DFT results

PET-OMAD-S (machine-learned potential) gives a neutral Al vacancy (next to 8 Al and 4 Ti) in Ti4Nb3Al9 (space group P4/mmm) (32-atom cell, from the pure elements) a ΔEf of 1.47 eV. GGA-PBEsol gives Re substituting for W (next to 4 V and 4 W) in NbVW2 (space group P2/m) (12.5% Re) an electronic density of states near the Fermi level (within about 0.4 eV) of 0.709 states/eV per atom. HSE gives the (001) surface plane of galena (PbS) (film 8.8 angstroms in thickness) a calculated Eg^dir of 1.437 eV. In experiments on bulk PbS (rocksalt, Fm-3m), the smallest direct gap is 0.41 eV (300 K, direct). GGA-PBEsol predicts that the (001) BiGa surface (space group P4/nmm, #129) (film 18.8 angstroms in thickness) has a specific surface energy of 0.29 J/m2. SevenNet-l3i5 (machine-learned potential) predicts that a neutral In-on-Ag antisite defect (next to 12 Ag) in InAg3 (space group P-3m1, #164) (Ag-rich environment, 36 atoms per supercell) has a ΔEf of -0.34 eV. PBE+D3(BJ) predicts that a 2D sheet of GeSSe (space group P3m1, #156) (4L) (remark: doubtful) has an electron work function of 5.97 eV. rigid-ion Morse (force field) predicts that ordered Mg0.5Zn0.5GeO3 (space group R3, #146) has a bulk modulus K of 189 GPa. vdW-DF-cx gives Cu5Ca (space group P6/mmm, #191) a heat of formation of -0.10 eV atom⁻¹. PW91 predicts that substitutional In on the Si site (site 1 of 2) in ordered SnGe0.5Si1.5N4 (space group C2, #5) (substitution level 1/6) has a M_tot per cell of 1 μ_B and a largest local spin magnetic moment μ_spin of 0.262 μ_B. HSE06@PBE gives the (100) tetragonal YOF surface (space group P4/nmm, #129) (film 9.5 angstroms in thickness) a CBM depth below vacuum of 1.04 eV. r²SCAN gives MnCs2HF5 (space group I4mm, #107) a magnetic moment of 0.33 μB/atom. optB88-vdW predicts that substitutional Sb on the Se site (site 3 of 3) in WNbSe3Te (space group P3m1, #156) (substitution level 1/12) (remark: doubtful: the average over energy may be far from the value at the Fermi level itself, and can even change the other way) has an electronic density of states near the Fermi level (within about 0.4 eV) of 0.580 states/eV per atom.